Compound	Space group	Theory	Remark	Result
monoclinic TiHfPb2O6	P21/c, monoclinic	GGA-PBEsol	-	enthalpy of formation -2.5 eV per atom
orthorhombic GeTiO4	Cmmm, orthorhombic	GGA-PBE	without LO-TO splitting	highest phonon wavenumber at q = 0 (without LO–TO splitting) 772 cm-1